Ca on Ga's site next to Mn on Ga's site in wurtzite GaN in P63mc (charge -1, spin 2, about Cs symmetry, nucleus: Ga with 4 N at 1.94 to 1.95 Å, 3.12 Å from the atom with the most spin, mean of 2 alike) was studied in HSE06 (remark: the isotropic part lacks core polarization), where its gallium-69 contact hyperfine constant equals 9.04 MHz and its axial hyperfine coupling constant b of ⁶⁹Ga (with A∥ = a + 2b) equals 0.70 MHz.
The Va_{Ga}-Be_{Ga} associate in β-Ga₂O₃ (charge -1, spin 1/2, on the Ga site with 4 O at a mean 1.84 Å and the Ga site with 6 O at a mean 2.00 Å, about C1 symmetry, nucleus: Ga with 6 O at 1.89 to 2.20 Å, 2.2 Å from the atom with the most spin) was studied in r²SCAN on HSE06 geometries (remark: this charge is never the stable one; the ground state is unsure; the isotropic part lacks core polarization; in a test radical the isotropic part was over 25% off the all-electron value), where its gallium-69 contact hyperfine constant equals -22.2 MHz and its axial hyperfine coupling constant b of ⁶⁹Ga (with A∥ = a + 2b) equals 1.12 MHz.
Within HSE06, the Hᵢ-Ga_{As} associate in zinc-blende GaAs in #216 (charge 0, spin 1/2, about Cs symmetry, nucleus: Ga with 4 As at 2.45 to 2.46 Å, 6.08 Å from the atom with the most spin) (remark: the isotropic part lacks core polarization) is found to have a gallium-69 contact hyperfine constant of 34.3 MHz and an axial hyperfine coupling constant b of ⁶⁹Ga (with A∥ = a + 2b) of 7.43 MHz.